Computed values

TiPt₂Ni (I4̄m2, No. 119) by HSE06 → cell volume per atom 14 Å^3/atom
BaMgZnGa2 (I-4m2), -1% uniaxial strain along [110] by MACE-MPA-0 (machine-learned potential) → E(ε) − E(0) 0.377 meV atom⁻¹, uniaxial stress (+ tensile, − compressive) -0.487 GPa